DFT results

Rhenium at the aluminum position (ReAl) in sapphire (Al2O3) (charge -2, atom: O with 3 Al at 1.77 to 1.90 Å and 1 Re at 2.16 Å, 2.2 Å from the defect) was studied in PBEsol ΔSCF on r2SCAN geometries (remark: such values missed their lab check), where its change in oxygen 1s binding energy from its perfect-crystal value equals -1.50 eV.